With rev-vdW-DF2, we obtain for a neutral S antisite on the Se site (site 3 of 3) in ordered W0.5Mo0.5S0.5Se1.5 (P3m1, No. 156) (24-atom host supercell) an average outward relaxation of the first-neighbor shell around the defect of -0.024 angstrom and a maximum atomic displacement in the host lattice of 0.024 angstrom.
With DFT-PBEsol, we obtain for a neutral Ru vacancy in RuPdSi4 (R-3m) (24-atom cell) an average outward relaxation of the first-neighbor shell around the defect of -0.163 angstrom and a maximum atomic displacement in the host lattice of 0.491 angstrom.
Calculations on a neutral S monovacancy (site 5 of 6) in ordered W0.75Mo0.25S1.5Se0.5 (Cm, No. 8) (36-atom host supercell) with PBE+D3(BJ) yield an average outward relaxation of the first-neighbor shell around the defect of -0.021 angstrom and a maximum atomic displacement in the host lattice of 0.091 angstrom.
With DFT (r2SCAN), we obtain for a neutral Se vacancy in Zn4SSeTe2 (P-42m) (32-atom cell) an average outward relaxation of the first-neighbor shell around the defect of 0.004 angstrom and a maximum atomic displacement in the host lattice of 0.738 angstrom.
With DFT-PBE, we obtain for a neutral O monovacancy (4-fold site) in Sr2TiSnO6 (I4/m, No. 87) (30-atom host supercell) an average outward relaxation of the first-neighbor shell around the defect of -0.046 angstrom and a maximum atomic displacement in the host lattice of 0.376 angstrom.
Calculations on a neutral Zr monovacancy in ordered Hf0.75Zr0.25O2 (P-4m2, No. 115) (48-atom host supercell) with DFT-PBEsol yield an average outward relaxation of the first-neighbor shell around the defect of 0.082 angstrom and a maximum atomic displacement in the host lattice of 0.175 angstrom.
With DFT-PBEsol, we obtain for a neutral S monovacancy in Ti2SO (Imm2, No. 44) (32-atom host supercell) an average outward relaxation of the first-neighbor shell around the defect of -0.077 angstrom and a maximum atomic displacement in the host lattice of 0.156 angstrom.
With DFT-PBE, we obtain for a neutral Fe antisite on the As site in FeAs2 (Pnnm, No. 58) (24-atom host supercell) an average outward relaxation of the first-neighbor shell around the defect of 0.009 angstrom and a maximum atomic displacement in the host lattice of 0.098 angstrom.
With DFT-PBE, we obtain for a neutral Si monovacancy in inverse Heusler Mn2RuSi (32-atom host supercell) (remark: doubtful) an average outward relaxation of the first-neighbor shell around the defect of -0.022 angstrom and a maximum atomic displacement in the host lattice of 0.047 angstrom.
Calculations on a neutral Hf monovacancy in HfGeO4 (Cmmm, No. 65) (24-atom host supercell) with DFT-PBE yield an average outward relaxation of the first-neighbor shell around the defect of 0.124 angstrom and a maximum atomic displacement in the host lattice of 0.215 angstrom.
With DFT-PBEsol, we obtain for a neutral Sb antisite on the Al site in AlSb (32-atom host supercell) an average outward relaxation of the first-neighbor shell around the defect of 0.263 angstrom and a maximum atomic displacement in the host lattice of 0.263 angstrom.
With DFT (r2SCAN), we obtain for a neutral K antisite on the Bi site in C15 KBi2 (24-atom host supercell) an average outward relaxation of the first-neighbor shell around the defect of 0.059 angstrom and a maximum atomic displacement in the host lattice of 0.111 angstrom.